Computed values

formula  space group  method  highest spin magnetic moment among all atomic sites [Bohr magnetons]
Ni5BiAs  Fd-3m, no. 227  DFT-PBE  0.000